Calculated properties

intermetallic LaCu3Zn2 in No. 63 was studied in r2SCAN meta-GGA, where its permittivity at 633 nm (ε1) equals -6.9 and its permittivity at 633 nm (ε2) equals 16.
intermetallic NaPd3Sn2 in No. 183 was studied in r2SCAN meta-GGA, where its permittivity at 633 nm (ε1) equals -7.6 and its permittivity at 633 nm (ε2) equals 14.